Simulation summary

Within rev-vdW-DF2, the formation of MoCl$_{4}$* and N* from MoNCl$_{4}$* on the Mo/N-terminated β-Mo$_{2}$N(001) slab (remark: the program warned about an electronic state; a much lower path may exist) is found to have a r(Mo···N) of the scissile bond in the transition structure of 2.90 Å, an absolute value of the transition-state imaginary frequency, frozen slab of 55 cm^-1, a net Bader charge of the adsorbate at the transition state of -2.57 e and a zero-point energy correction to the forward activation energy of -0.02 eV.